Simulation summary

a-Al2O3 with an OH site density of 7.2 sites/nm², reaction BuCCH → C6H9* + H* (by C-H scission; BuCCH = 1-hexyne), 1.11 nm² periodic slab, gas held at 10 Pa by transition-state theory on HSE06-D3(BJ)//r2SCAN+rVV10 (remark: r2SCAN+rVV10 missed its lab check on sticking probabilities; a lower path may exist; includes a surface proton's move; one patch of a glass that a learned potential made; the product can fall back, so it assumes a further step that takes 1 s; the slab has a lower form; with estimated vibrations) → log10 of the net rate per site in s⁻¹ at 150 °C, for this reaction in the absence of competing ones -14.0, log10 of the net rate per site in s⁻¹ at 250 °C, for this reaction in the absence of competing ones -14.2, log10 of the net rate per site in s⁻¹ at 350 °C, for this reaction in the absence of competing ones -14.4, log10 of the net rate per site in s⁻¹ at 450 °C, for this reaction in the absence of competing ones -14.5
clean (110) facet of W, reaction [C5H7O2]* + Ta(NMe2)5 → NMe2* + [C5H7O2]Ta(NMe2)4* (Ta(NMe2)5 = pentakis(dimethylamido)tantalum) at a full inhibitor layer of acetylacetone (enol) (bound by Hacac → C5H7O2* + ½ H2; 2.7 per nm²), 1.48 nm² periodic slab, gas held at 10 Pa by transition-state theory on optB88-vdW//r2SCAN+rVV10 (remark: not checked against measurements; from a constrained structure, not a true saddle; the final products' energy is unknown; with estimated vibrations) → log10 of the net rate per site in s⁻¹ at 150 °C, for this reaction in the absence of competing ones -60.7, log10 of the net rate per site in s⁻¹ at 250 °C, for this reaction in the absence of competing ones -50.3, log10 of the net rate per site in s⁻¹ at 350 °C, for this reaction in the absence of competing ones -43.2
amorphous HfO2 with 6.7 OH per nm², reaction C2H5* → C2H4 + H* at a full inhibitor layer of iodoethane (bound by EtI → C2H5* + I*; 1.7 per nm²), 1.19 nm² cell by transition-state theory on optB88-vdW//r2SCAN+rVV10 (remark: r2SCAN+rVV10 missed its lab check on layers' densities and losses; one patch of a glass that a learned potential made) → log10 of the net rate per site in s⁻¹ at 150 °C, for this reaction in the absence of competing ones -8.5, log10 of the net rate per site in s⁻¹ at 250 °C, for this reaction in the absence of competing ones -4.4, log10 of the net rate per site in s⁻¹ at 350 °C, for this reaction in the absence of competing ones -1.6, log10 of the net rate per site in s⁻¹ at 450 °C, for this reaction in the absence of competing ones 0.4
amorphous SiO2 with 4.1 OH per nm², reaction O-H* + Ru(EtCp)2 → O-Ru(EtCp)* + EtCpH (Ru(EtCp)2 = bis(ethylcyclopentadienyl)ruthenium) at a full inhibitor layer of tris(dimethylamino)(methyl)silane (bound by SiMe(NMe2)3 + H* → SiC5H15N2* + C2H7N; 1.4 per nm²), 1.45 nm² cell, gas at 10 Pa by transition-state theory on rev-vdW-DF2//r2SCAN+rVV10 (remark: not checked against measurements; one patch of a glass that a learned potential made; the product can fall back, so it assumes a further step that takes 1 s; the slab has a lower form; with estimated vibrations) → log10 of the net rate per site in s⁻¹ at 150 °C, for this reaction in the absence of competing ones -25.2, log10 of the net rate per site in s⁻¹ at 250 °C, for this reaction in the absence of competing ones -20.6, log10 of the net rate per site in s⁻¹ at 350 °C, for this reaction in the absence of competing ones -17.7